{"formula": "c-indium(III) oxide", "case": "(W_{In} + V_{In}) complex, charge +1, spin 1/2, on the In site with 6 O at a mean 2.18 Å and the In site with 6 O at a mean 2.19 Å, about C1 symmetry, nucleus: In with 6 O at 2.15 to 2.20 Å, 4.51 Å from the atom with the most spin", "xc": "DD-PBE0 on HSE06 geometries", "remark": "this charge is never the stable one; the isotropic part lacks core polarization", "Fermi contact hyperfine parameter a of ¹¹⁵In [MHz]": -21.1, "b(¹¹⁵In) (A∥ = a + 2b) [MHz]": 1.13}